Simulation summary

GGA-PBEsol predicts that CuK5O2Te (P4/mmm, tetragonal) (remark: doubtful) has a reciprocal of the direction-averaged inverse hole effective mass of 2.698 m_0.